Relaxed structures from a DFT study of the reaction SiH2Cl* → SiH2* + Cl* (decomposition of an adsorbed fragment; the group's Cl moves to a surface Si atom that is three or more bonds from its site, and its Si atom bonds to a surface Si atom that is two bonds from its site) at the two atoms of one dimer (Si-SiH2Cl and Si-Cl) on otherwise clean Si0.5Ge0.5(001)-2×1, strained to the lattice of Si (−2.0%)

They can include metastable forms and reference structures, such as a clean host or a free molecule. Learned potentials proposed many of the starting structures, and made any amorphous part.

A slab (Cl2Ge55H34Si58), relaxed in r2SCAN+rVV10 with the first 64 atoms held:
149
Lattice="15.3748 0 0 0 15.3748 0 0 0 25" pbc="T T F"
H 1.922 0.803 6.033
H 5.766 0.766 6
H 9.609 0.803 6.033
H 13.453 0.766 6
H 1.922 3.04 6.033
H 9.609 3.04 6.033
H 5.766 3.078 6
H 13.453 3.078 6
H 1.922 4.647 6.033
H 5.766 4.647 6.033
H 9.609 4.61 6
H 13.453 4.61 6
H 1.922 6.884 6.033
H 5.766 6.884 6.033
H 9.609 6.922 6
H 13.453 6.922 6
H 1.922 8.453 6
H 5.766 8.453 6
H 9.609 8.453 6
H 13.453 8.491 6.033
H 13.453 10.728 6.033
H 1.922 10.765 6
H 5.766 10.765 6
H 9.609 10.765 6
H 1.922 12.335 6.033
H 5.766 12.335 6.033
H 9.609 12.297 6
H 13.453 12.335 6.033
H 1.922 14.571 6.033
H 5.766 14.571 6.033
H 9.609 14.609 6
H 13.453 14.571 6.033
Si 1.922 1.922 7.018
Ge 5.766 1.922 7.018
Si 9.609 1.922 7.018
Ge 13.453 1.922 7.018
Si 1.922 5.766 7.018
Si 5.766 5.766 7.018
Ge 9.609 5.766 7.018
Ge 13.453 5.766 7.018
Ge 1.922 9.609 7.018
Ge 5.766 9.609 7.018
Ge 9.609 9.609 7.018
Si 13.453 9.609 7.018
Si 1.922 13.453 7.018
Si 5.766 13.453 7.018
Ge 9.609 13.453 7.018
Si 13.453 13.453 7.018
Si 0 1.922 8.424
Ge 3.844 1.922 8.424
Si 7.687 1.922 8.424
Ge 11.531 1.922 8.424
Ge 0 5.766 8.424
Si 3.844 5.766 8.424
Ge 7.687 5.766 8.424
Ge 11.531 5.766 8.424
Ge 0 9.609 8.424
Si 3.844 9.609 8.424
Si 7.687 9.609 8.424
Si 11.531 9.609 8.424
Ge 0 13.453 8.424
Ge 3.844 13.453 8.424
Si 7.687 13.453 8.424
Si 11.531 13.453 8.424
Si 7.67 -0.001 9.794
Si 15.319 0.028 9.811
Ge 7.652 3.819 9.841
Ge 15.315 3.816 9.849
Si 3.888 3.872 9.793
Si 11.563 3.851 9.849
Si -0.001 7.684 9.813
Ge 3.844 7.68 9.817
Ge 7.678 7.708 9.848
Ge 11.578 7.706 9.822
Ge 3.864 11.508 9.824
Si 7.695 11.531 9.768
Si 11.569 11.546 9.767
Si 15.362 11.537 9.82
Ge 11.537 15.338 9.875
Ge 3.838 15.371 9.884
Ge 1.967 3.814 11.144
Si 1.889 7.716 11.143
Si 9.648 7.689 11.139
Si 1.903 11.512 11.122
Si 9.635 11.565 11.058
Si 1.845 0.027 11.15
Ge 9.617 3.821 11.211
Si 9.543 15.342 11.183
Si 13.471 0.009 11.3
Si 13.415 3.826 11.313
Ge 5.733 3.853 11.338
Ge 5.745 7.666 11.339
Ge 13.509 7.711 11.294
Ge 5.816 11.529 11.269
Ge 13.46 11.566 11.28
Ge 5.803 15.362 11.333
Si 9.71 9.641 12.338
Si 1.915 1.896 12.525
Si 9.583 1.862 12.547
Ge 1.91 5.788 12.537
Si 1.93 9.627 12.468
Ge 1.884 13.446 12.5
Si 9.554 13.407 12.507
Ge 9.547 5.819 12.597
Si 13.424 1.922 12.692
Si 13.543 9.635 12.706
Si 13.465 13.498 12.729
Ge 5.716 1.914 12.821
Ge 13.497 5.753 12.767
Ge 5.748 9.617 12.76
Ge 5.77 13.418 12.822
Ge 5.782 5.766 12.874
Si 7.91 9.618 13.757
Ge 11.508 9.588 13.928
Ge 0.03 1.874 14.036
Si 0.128 9.553 13.997
Si 3.7 9.697 14.035
Ge 11.413 13.581 13.999
Ge 11.453 1.82 14.067
Si 3.678 1.993 14.084
Ge 11.48 5.822 14.142
Si 0.091 5.93 14.129
Si 3.722 13.267 14.083
Si 7.787 13.321 14.142
Si 0.025 13.582 14.084
Ge 7.77 1.996 14.159
Ge 3.751 5.627 14.219
Ge 7.785 5.769 14.312
Si 0.939 3.899 14.847
Si 2.804 7.694 14.814
Si 0.943 11.58 14.785
Si 10.52 3.823 14.893
Ge 2.845 15.306 14.888
Si 8.724 15.331 14.898
Ge 10.841 11.54 15.191
Si 10.777 7.784 15.285
Si 8.391 7.934 15.31
Si 8.411 11.32 15.284
Si 0.579 7.782 15.53
Ge 0.464 0.01 15.695
Ge 3.219 11.477 15.666
Ge 11.011 15.351 15.721
Ge 3.194 3.74 15.753
Ge 8.289 3.818 15.831
Si 7.671 9.65 16.831
H 6.179 9.656 16.779
Cl 11.572 7.839 17.197
Cl 11.696 11.577 17.206
H 8.101 9.676 18.256

A slab (Cl2Ge55H36Si58), relaxed in r2SCAN+rVV10 with the first 64 atoms held:
151
Lattice="15.3748 0 0 0 15.3748 0 0 0 25" pbc="T T F"
H 1.922 0.803 6.033
H 5.766 0.766 6
H 9.609 0.803 6.033
H 13.453 0.766 6
H 1.922 3.04 6.033
H 9.609 3.04 6.033
H 5.766 3.078 6
H 13.453 3.078 6
H 1.922 4.647 6.033
H 5.766 4.647 6.033
H 9.609 4.61 6
H 13.453 4.61 6
H 1.922 6.884 6.033
H 5.766 6.884 6.033
H 9.609 6.921 6
H 13.453 6.921 6
H 1.922 8.453 6
H 5.766 8.453 6
H 9.609 8.453 6
H 13.453 8.491 6.033
H 13.453 10.728 6.033
H 1.922 10.765 6
H 5.766 10.765 6
H 9.609 10.765 6
H 1.922 12.335 6.033
H 5.766 12.335 6.033
H 9.609 12.297 6
H 13.453 12.335 6.033
H 1.922 14.571 6.033
H 5.766 14.571 6.033
H 9.609 14.609 6
H 13.453 14.571 6.033
Si 1.922 1.922 7.018
Ge 5.766 1.922 7.018
Si 9.609 1.922 7.018
Ge 13.453 1.922 7.018
Si 1.922 5.766 7.018
Si 5.766 5.766 7.018
Ge 9.609 5.766 7.018
Ge 13.453 5.766 7.018
Ge 1.922 9.609 7.018
Ge 5.766 9.609 7.018
Ge 9.609 9.609 7.018
Si 13.453 9.609 7.018
Si 1.922 13.453 7.018
Si 5.766 13.453 7.018
Ge 9.609 13.453 7.018
Si 13.453 13.453 7.018
Si 0 1.922 8.424
Ge 3.844 1.922 8.424
Si 7.687 1.922 8.424
Ge 11.531 1.922 8.424
Ge 0 5.766 8.424
Si 3.844 5.766 8.424
Ge 7.687 5.766 8.424
Ge 11.531 5.766 8.424
Ge 0 9.609 8.424
Si 3.844 9.609 8.424
Si 7.687 9.609 8.424
Si 11.531 9.609 8.424
Ge 0 13.453 8.424
Ge 3.844 13.453 8.424
Si 7.687 13.453 8.424
Si 11.531 13.453 8.424
Si 15.317 0.026 9.812
Ge 7.662 3.82 9.839
Si 3.887 3.871 9.793
Si 11.572 3.851 9.847
Ge 3.836 7.682 9.814
Ge 7.675 7.709 9.844
Ge 11.57 7.704 9.825
Si 15.368 7.684 9.814
Ge 3.867 11.508 9.825
Si 7.694 11.532 9.765
Si 11.569 11.547 9.766
Si 15.362 11.538 9.819
Si 7.675 15.373 9.796
Ge 15.313 3.815 9.85
Ge 11.537 15.338 9.875
Ge 3.835 15.369 9.882
Ge 1.966 3.811 11.143
Si 1.883 7.713 11.143
Si 9.635 7.686 11.142
Si 1.904 11.511 11.12
Si 9.632 11.573 11.053
Si 1.844 0.026 11.151
Ge 9.627 3.836 11.205
Si 9.547 15.345 11.19
Si 13.469 0.005 11.303
Ge 5.741 3.849 11.328
Si 13.418 3.824 11.322
Ge 5.74 7.676 11.33
Ge 13.503 7.708 11.296
Ge 5.821 11.529 11.272
Ge 13.462 11.565 11.279
Ge 5.802 15.354 11.326
Si 9.708 9.646 12.321
Si 1.915 1.895 12.527
Si 9.612 1.879 12.528
Ge 1.908 5.784 12.537
Si 1.93 9.626 12.467
Ge 1.889 13.444 12.5
Si 9.566 13.408 12.515
Ge 9.581 5.824 12.599
Si 13.419 1.913 12.698
Si 13.536 9.636 12.704
Si 13.461 13.492 12.735
Ge 5.704 1.908 12.806
Ge 13.487 5.756 12.776
Ge 5.755 9.618 12.765
Ge 5.78 13.418 12.829
Ge 5.758 5.77 12.851
Si 7.924 9.621 13.753
Ge 11.492 9.609 13.911
Ge 0.029 1.873 14.037
Si 0.125 9.553 13.993
Si 3.702 9.698 14.034
Ge 11.413 13.527 14.024
Ge 11.438 1.843 14.054
Ge 7.779 1.909 14.102
Si 3.678 1.992 14.086
Ge 11.462 5.8 14.136
Si 0.088 5.925 14.127
Si 3.728 13.267 14.084
Si 0.028 13.582 14.082
Ge 3.746 5.626 14.22
Si 7.8 13.309 14.156
Ge 7.768 5.856 14.258
Si 2.804 7.696 14.811
Si 0.948 11.579 14.778
Si 0.936 3.897 14.852
Ge 2.846 15.304 14.889
Si 8.788 15.291 14.916
Si 10.912 3.808 15.296
Si 10.814 7.789 15.268
Si 8.425 7.956 15.316
Si 8.446 11.312 15.282
Ge 10.871 11.509 15.264
Ge 8.482 3.834 15.441
Si 0.58 7.779 15.524
Ge 0.466 0.011 15.693
Ge 3.221 11.476 15.664
Ge 11.065 15.354 15.694
Ge 3.196 3.739 15.756
H 11.465 11.462 16.678
H 6.161 9.648 16.756
Si 7.652 9.658 16.823
H 7.963 3.728 16.881
Cl 11.759 3.74 17.191
Cl 11.598 7.961 17.185
H 8.062 9.677 18.254

A slab (Cl2Ge55H34Si58), relaxed in r2SCAN+rVV10 with the first 64 atoms held:
149
Lattice="15.3748 0 0 0 15.3748 0 0 0 25" pbc="T T F"
H 1.922 0.803 6.033
H 5.766 0.766 6
H 9.609 0.803 6.033
H 13.453 0.766 6
H 1.922 3.04 6.033
H 9.609 3.04 6.033
H 5.766 3.078 6
H 13.453 3.078 6
H 1.922 4.647 6.033
H 5.766 4.647 6.033
H 9.609 4.61 6
H 13.453 4.61 6
H 1.922 6.884 6.033
H 5.766 6.884 6.033
H 9.609 6.921 6
H 13.453 6.921 6
H 1.922 8.453 6
H 5.766 8.453 6
H 9.609 8.453 6
H 13.453 8.491 6.033
H 13.453 10.728 6.033
H 1.922 10.765 6
H 5.766 10.765 6
H 9.609 10.765 6
H 1.922 12.335 6.033
H 5.766 12.335 6.033
H 9.609 12.297 6
H 13.453 12.335 6.033
H 1.922 14.571 6.033
H 5.766 14.571 6.033
H 9.609 14.609 6
H 13.453 14.571 6.033
Si 1.922 1.922 7.018
Ge 5.766 1.922 7.018
Si 9.609 1.922 7.018
Ge 13.453 1.922 7.018
Si 1.922 5.766 7.018
Si 5.766 5.766 7.018
Ge 9.609 5.766 7.018
Ge 13.453 5.766 7.018
Ge 1.922 9.609 7.018
Ge 5.766 9.609 7.018
Ge 9.609 9.609 7.018
Si 13.453 9.609 7.018
Si 1.922 13.453 7.018
Si 5.766 13.453 7.018
Ge 9.609 13.453 7.018
Si 13.453 13.453 7.018
Si 0 1.922 8.424
Ge 3.844 1.922 8.424
Si 7.687 1.922 8.424
Ge 11.531 1.922 8.424
Ge 0 5.766 8.424
Si 3.844 5.766 8.424
Ge 7.687 5.766 8.424
Ge 11.531 5.766 8.424
Ge 0 9.609 8.424
Si 3.844 9.609 8.424
Si 7.687 9.609 8.424
Si 11.531 9.609 8.424
Ge 0 13.453 8.424
Ge 3.844 13.453 8.424
Si 7.687 13.453 8.424
Si 11.531 13.453 8.424
Si 15.324 0.03 9.81
Ge 7.654 3.82 9.843
Si 3.888 3.872 9.794
Ge 3.837 7.68 9.814
Ge 7.665 7.71 9.842
Ge 11.568 7.706 9.823
Si 15.372 7.682 9.809
Ge 3.861 11.508 9.82
Si 7.687 11.534 9.764
Si 11.57 11.546 9.761
Si 15.367 11.538 9.812
Si 7.685 15.366 9.81
Si 11.562 3.848 9.855
Ge 15.31 3.815 9.854
Ge 11.542 15.337 9.878
Ge 3.844 15.372 9.882
Si 9.633 11.565 11.045
Si 1.851 0.033 11.148
Ge 1.966 3.814 11.144
Si 9.629 7.649 11.133
Si 1.883 7.71 11.141
Si 1.902 11.511 11.12
Ge 9.615 3.82 11.217
Si 9.566 15.351 11.216
Ge 5.807 0.005 11.335
Si 13.477 0.029 11.298
Si 13.412 3.827 11.325
Ge 5.733 3.857 11.337
Ge 5.736 7.654 11.336
Ge 13.507 7.687 11.286
Ge 5.81 11.532 11.267
Ge 13.465 11.569 11.265
Si 9.659 9.627 12.291
Si 1.913 1.898 12.53
Ge 1.906 5.787 12.541
Si 1.922 9.624 12.463
Ge 1.892 13.448 12.49
Si 9.545 13.374 12.538
Si 9.59 1.874 12.574
Ge 9.558 5.81 12.613
Si 13.406 1.926 12.714
Ge 5.725 9.613 12.745
Si 13.563 9.63 12.666
Si 13.502 13.502 12.704
Ge 5.731 1.926 12.83
Ge 13.469 5.753 12.791
Ge 5.755 13.428 12.811
Ge 5.799 5.766 12.881
Si 7.88 9.616 13.743
Ge 11.513 9.528 13.842
Ge 0.026 1.88 14.038
Si 0.123 9.545 13.996
Si 3.688 9.694 14.031
Ge 11.487 13.665 14.026
Ge 11.423 1.916 14.072
Si 3.685 2.004 14.083
Ge 11.438 5.768 14.149
Si 0.081 5.923 14.127
Si 3.717 13.276 14.081
Si 7.761 13.367 14.142
Si 0.043 13.59 14.08
Ge 7.769 2.081 14.186
Ge 3.757 5.628 14.215
Ge 7.798 5.735 14.323
Si 2.799 7.688 14.812
Ge 10.723 11.546 14.836
Si 0.941 11.576 14.771
Si 8.69 0.019 14.869
Si 0.939 3.901 14.856
Ge 2.848 15.321 14.886
Si 10.778 7.772 15.254
Si 8.394 7.929 15.279
Si 8.352 11.345 15.256
Si 10.777 3.83 15.356
Si 0.574 7.774 15.53
Ge 0.467 0.019 15.695
Ge 10.974 0.053 15.684
Ge 3.212 11.479 15.657
Ge 3.198 3.747 15.755
Ge 8.327 3.843 15.898
Si 7.721 9.634 16.821
H 6.229 9.684 16.821
Cl 11.855 3.758 17.15
Cl 11.578 8.038 17.155
H 8.199 9.692 18.229

A slab (Cl2Ge55H34Si58), relaxed in r2SCAN+rVV10 with the first 64 atoms held:
149
Lattice="15.3748 0 0 0 15.3748 0 0 0 25" pbc="T T F"
H 1.922 0.803 6.033
H 5.766 0.766 6
H 9.609 0.803 6.033
H 13.453 0.766 6
H 1.922 3.04 6.033
H 9.609 3.04 6.033
H 5.766 3.078 6
H 13.453 3.078 6
H 1.922 4.647 6.033
H 5.766 4.647 6.033
H 9.609 4.61 6
H 13.453 4.61 6
H 1.922 6.884 6.033
H 5.766 6.884 6.033
H 9.609 6.921 6
H 13.453 6.921 6
H 1.922 8.453 6
H 5.766 8.453 6
H 9.609 8.453 6
H 13.453 8.491 6.033
H 13.453 10.728 6.033
H 1.922 10.765 6
H 5.766 10.765 6
H 9.609 10.765 6
H 1.922 12.335 6.033
H 5.766 12.335 6.033
H 9.609 12.297 6
H 13.453 12.335 6.033
H 1.922 14.571 6.033
H 5.766 14.571 6.033
H 9.609 14.609 6
H 13.453 14.571 6.033
Si 1.922 1.922 7.018
Ge 5.766 1.922 7.018
Si 9.609 1.922 7.018
Ge 13.453 1.922 7.018
Si 1.922 5.766 7.018
Si 5.766 5.766 7.018
Ge 9.609 5.766 7.018
Ge 13.453 5.766 7.018
Ge 1.922 9.609 7.018
Ge 5.766 9.609 7.018
Ge 9.609 9.609 7.018
Si 13.453 9.609 7.018
Si 1.922 13.453 7.018
Si 5.766 13.453 7.018
Ge 9.609 13.453 7.018
Si 13.453 13.453 7.018
Si 0 1.922 8.424
Ge 3.844 1.922 8.424
Si 7.687 1.922 8.424
Ge 11.531 1.922 8.424
Ge 0 5.766 8.424
Si 3.844 5.766 8.424
Ge 7.687 5.766 8.424
Ge 11.531 5.766 8.424
Ge 0 9.609 8.424
Si 3.844 9.609 8.424
Si 7.687 9.609 8.424
Si 11.531 9.609 8.424
Ge 0 13.453 8.424
Ge 3.844 13.453 8.424
Si 7.687 13.453 8.424
Si 11.531 13.453 8.424
Si 15.319 0.027 9.81
Ge 7.661 3.82 9.839
Ge 15.313 3.815 9.85
Si 3.886 3.871 9.792
Si 11.572 3.851 9.849
Ge 3.833 7.681 9.812
Ge 7.672 7.708 9.844
Ge 11.569 7.704 9.826
Si 15.368 7.684 9.812
Ge 3.868 11.508 9.825
Si 7.696 11.533 9.768
Si 11.572 11.547 9.766
Si 15.364 11.538 9.818
Si 7.678 15.372 9.798
Ge 11.537 15.337 9.877
Ge 3.836 15.369 9.881
Ge 1.966 3.812 11.143
Si 1.882 7.713 11.144
Si 9.631 7.684 11.143
Si 1.905 11.509 11.12
Si 9.636 11.572 11.055
Si 1.846 0.026 11.151
Ge 9.625 3.83 11.207
Si 9.55 15.339 11.197
Si 13.473 0.007 11.299
Si 13.42 3.826 11.322
Ge 5.74 3.851 11.329
Ge 5.735 7.678 11.326
Ge 13.505 7.709 11.294
Ge 5.821 11.53 11.274
Ge 13.464 11.566 11.279
Ge 5.803 15.354 11.325
Si 9.703 9.645 12.321
Si 1.916 1.895 12.525
Si 9.622 1.878 12.535
Ge 1.906 5.784 12.537
Si 1.929 9.626 12.468
Ge 1.892 13.443 12.498
Si 9.567 13.397 12.529
Ge 9.587 5.814 12.603
Si 13.426 1.913 12.694
Si 13.536 9.636 12.701
Si 13.469 13.496 12.732
Ge 5.702 1.908 12.804
Ge 5.753 5.773 12.849
Ge 13.49 5.76 12.775
Ge 5.75 9.617 12.764
Ge 5.781 13.42 12.83
Si 7.917 9.624 13.75
Ge 11.495 9.614 13.909
Ge 0.032 1.875 14.036
Si 0.123 9.554 13.993
Si 3.7 9.699 14.035
Ge 11.432 13.546 14.031
Ge 11.45 1.845 14.052
Ge 7.772 1.919 14.106
Si 3.678 1.993 14.086
Ge 11.468 5.807 14.139
Si 0.087 5.928 14.13
Si 3.728 13.268 14.083
Si 0.033 13.584 14.08
Ge 3.743 5.63 14.22
Si 7.798 13.308 14.161
Ge 7.757 5.866 14.262
Si 2.801 7.699 14.815
Si 0.946 11.58 14.78
Si 0.937 3.9 14.851
Ge 2.847 15.305 14.889
Si 8.784 15.296 14.904
Si 10.93 3.81 15.291
Si 10.815 7.796 15.267
Si 8.426 7.96 15.314
Si 8.443 11.311 15.282
Ge 10.88 11.516 15.279
Ge 8.484 3.841 15.455
Si 0.577 7.783 15.527
Ge 0.468 0.012 15.694
Ge 3.219 11.478 15.665
Ge 11.061 15.369 15.695
Ge 3.198 3.741 15.756
H 6.149 9.643 16.725
Si 7.639 9.659 16.814
Cl 11.802 3.742 17.175
Cl 11.608 7.969 17.179
H 8.029 9.672 18.251
